| Formula | Symmetry | Functional | Hole Fermi surface complexity factor (HSE06) | HSE06 hole effective mass along the lightest direction [m₀] | Maximum effective mass of holes over all directions with the HSE06 hybrid functional [m₀] | Minimum vertical separation between the two highest valence bands near the VBM (HSE06) [eV] | Assured hole complexity factor calculated with the HSE06 hybrid functional | Assured DOS mass m_d* for holes from HSE06 [m₀] |
|---|---|---|---|---|---|---|---|---|
| HfMgN2 | No. 141 | HSE | 1.5 | 0.55 | 0.64 | 0.01 | 1.5 | 0.76 |